DFT results

Compound	Symmetry	System	Functional	Remark	Photon energy of vertical emission on hole capture at charge -1, if radiative [eV]	Vertical photoionization energy for hole emission from charge state 0 [eV]
anatase TiO<sub>2</sub>	I4<sub>1</sub>/amd	N atom occupying an O lattice site (NO), net spin 1 μB at charge 0 and 0 μB at charge -1	DD-r2SCAN	one charge is never the lowest (negative U); the host also self-traps holes; such values missed their lab check	0.77	3.10